Calculated properties

1. near-interfacial H_i defect in an a-Y2O3/a-SiO2 stack, d = 3.7 Å from interface 1 into a-Y2O3, bonding: 1 O (q = +1), 3 Y (q = -1): HISS (remark: one site in one model; a metastable level in HSE06; includes a wider rearrangement of the stack; the H stays a proton, with its electrons on the stack's own atoms; its depth differs with its charge; the same calculation in HSE06 missed its lab check) (+1/0) charge transition level above the a-Y2O3 VBM 5.01 eV, (0/-1) charge transition level above the a-Y2O3 VBM 2.02 eV